| Crystal | Space group | Theory | Bulk modulus K [GPa] |
|---|---|---|---|
| monoclinic BeP2O6 | No. 12 | r2SCAN+rVV10 | 32 |
| AgMg6AlSn8(BO3)16 | R-3 | DFT-r2SCAN | 154 |
| tetragonal Ba2Sc2SnSb | No. 129 | r2SCAN+rVV10 | 37 |
| trigonal In8As6Te3 | No. 157 | r2SCAN+rVV10 | 43 |